With r2SCAN, we obtain for AlAgY<sub>4</sub> [P4/mmm] a number of interstitial electrons per formula unit of 0.40.